Simulation summary

Q: What does PET-MAD-S 1.6 (machine-learned potential) give for neutral Ta_W in TaWN2 [#44] (32-atom cell, from the pure elements)?
A: The defect formation enthalpy ΔHf is -2.40 eV.

In experiments on YN (Fm-3m), the band gap is 1.5 eV.
Q: What does vdW-DF-C09 give for B1 yttrium nitride (remark: doubtful: the gap is so narrow that the bands may be crossed or inverted)?
A: The calculated bandgap is 0.10 eV.

Q: What does DFT-PBEsol give for P substituting for S (next to 3 Re) in MoRe3S4Te4 [R3m] (1 in 8)?
A: The ΔE_sub is 0.81 eV.

Q: What does DFT-PBEsol give for a (001)-oriented FeAs4 surface [#15] (8.9 Å film) (remark: doubtful)?
A: The electron work function is 4.87 eV.

Task: estimate the PBE+D3(BJ) result for Hf2VS6 [#12].
Answer: E_f -1.39 eV/atom

Q: What does r2SCAN+D3(BJ) give for a two-dimensional crystal of YCI [#12] (1 layer)?
A: The average nearest-neighbour interatomic distance is 2.251 Å, the thickness excluding van der Waals radii is 6.956 Å, the unit-cell parameter a is 3.890 Å and the unit-cell edge length b is 7.253 Å.

Task: estimate the DFT-PBE result for neutral V_Co (13-fold site) in Fe2Co2PtNi [#99] (24-atom cell, from the pure elements).
Answer: defect formation enthalpy ΔHf 1.10 eV

Task: estimate the DFT-r2SCAN result for Cl_Br in antifluorite potassium hexabromoosmate (1 in 24).
Answer: d_avg (doped site to nearest atom) 2.318 Å and change in average atomic volume 0.137 %

Task: estimate the DFT-PBEsol result for Li substituting for Zn in ZnGeCSe [I212121] (25% Li).
Answer: unit-cell parameter a 4.916 Å, unit-cell edge length b 5.187 Å, unit cell dimension c 10.46 Å, average bond length at the dopant site (2 nearest neighbors) 2.166 Å and change in average atomic volume 0.243 %

Task: estimate the DFT (LDA) result for In_Sn in ZrSnS4 [#156] (1 in 4) (remark: doubtful: it includes the strain energy of another functional's geometry).
Answer: ΔE_sub 0.74 eV

Q: What does optB88-vdW give for a two-dimensional crystal of ordered SnS1.4Se0.6 [#8] (2 layers)?
A: The hole eff. mass (directional harmonic avg.) is 0.416 m_e.

Task: estimate the DFT-r2SCAN result for La3Pd2 [#148].
Answer: E_f -0.69 eV/atom

Task: estimate the PBE+D3(BJ) result for a two-dimensional crystal of antimony selenide [#62] (1 layer).
Answer: E_f -0.13 eV/atom

Q: What does DFT (LDA) give for neutral V_Se (4-fold site) in BaFe2Se3 [#63] (24-atom cell, from the pure elements) (remark: doubtful)?
A: The defect formation enthalpy ΔHf is 3.48 eV.

Q: What does DFT-PBEsol give for BaAl4 [I4/mmm]?
A: The average volume per atom is 23.0 Å3/atom.

Task: estimate the DFT-PBE result for LaNiSi2 [#63].
Answer: unit-cell parameter a 4.228 Å, unit-cell edge length b 16.64 Å, unit cell dimension c 4.115 Å, theoretical density 5.821 g/cm3, average nearest-neighbour interatomic distance 2.548 Å and smallest interatomic separation 2.350 Å